formula	symmetry	functional	calculated band gap [eV]	measured
magnesium metasilicate post-perovskite	Cmcm	DFT-r2SCAN	6.02	MgSiO3 (enstatite, Pbca): band gap 8.8 eV (300 K, normal-incidence specular reflectance)